First-principles data

a bilayer of H-MoSeTe (Se-Mo-Te from the bottom) on H-MoSeTe (Te-Mo-Se from the bottom) sliding from AbA BcB to AbA CaC stacking, sites lettered from the bottom, anions in capitals
functional: DFT-LDA
remark: not checked against measurements; the LDA lacks long-range dispersion
interlayer E$_{bind}$: 14.73 meV Å⁻²

ML HfSe$_{2}$/ML Al$_{2}$Se$_{3}$ vdW heterostructure (Al$_{2}$Se$_{3}$ in the polar α-In$_{2}$Se$_{3}$ phase), 1×1 on 1×1 cells, the polar layer strained to fit, the polar layer's dipole towards HfSe2, which lies on its fourfold side
functional: optB86b-vdW
remark: not checked against measurements; rough, as the gap is nearly or fully closed; sensitive to the choice of valence shells
interlayer E$_{bind}$: 21.42 meV Å⁻²
interlayer distance between facing atomic planes: 3.130 Å